Calculated properties

Ta transport along the (10-12)/[1-210] symmetric tilt grain boundary in hexagonal close-packed Ru
functional: r2SCAN meta-GGA
remark: this method missed its lab check
segregation energy relative to the most stable site in bulk Ru (negative = favourable): -0.51 eV